Simulation summary

compound, system, theory, remark, result
Ar diffusion along the coincidence interface of Rh(111) with Al-terminated α-Al2O3(0001), "matched at 3:1 surface cells, rotated by 30°, Al2O3 strained by -2.2% and -2.2%", r2SCAN meta-GGA, this method missed its lab check; an idealized interface; the cell's two interfaces act on each other across the thin layer, E_segr vs the solute in its ground-state site in bulk Rh (<0 = bound) -2.82 eV
Mg solute at the Rh Σ5(310)[001] STGB (fcc), 1.09 solute atoms per nm², r2SCAN meta-GGA, this method missed its lab check, "minimum segregation energy over all sites, relative to the most stable bulk Rh site (negative if bound) -0.48 eV"
N diffusion along the coherent interface of Rh(111) with Ru(0001), "matched at 1:1 surface cells, rotated by 0°, Ru strained by -0.6% and -0.6%", r2SCAN meta-GGA, this method missed its lab check; an idealized interface, E_segr vs the solute in its ground-state site in bulk Rh (<0 = bound) -0.14 eV
S diffusion along the coincidence interface of Rh(111) with N-terminated wurtzite AlN(000-1), "matched at 4:3 surface cells, rotated by 30°, AlN strained by -0.1% and -0.1%", r2SCAN meta-GGA, this method missed its lab check; an idealized interface; may depend on the cell's width, E_segr vs the solute in its ground-state site in bulk Rh (<0 = bound) -1.76 eV
H diffusion along the coincidence interface of Rh(111) with Ta-terminated WC-type TaN(0001), "matched at 16:13 surface cells, rotated by 13.9°, TaN strained by 1.5% and 1.5%", r2SCAN meta-GGA, this method missed its lab check; an idealized interface, E_segr vs the solute in its ground-state site in bulk Rh (<0 = bound) -0.49 eV
Cl diffusion along the coincidence interface of Rh(111) with Ti-terminated TiN(111), "matched at 16:13 surface cells, rotated by 13.9°, TiN strained by -0.4% and -0.4%", DFT (PBEsol), the same calculation in r2SCAN missed its lab check; an idealized interface, E_segr vs the solute in its ground-state site in bulk Rh (<0 = bound) -0.91 eV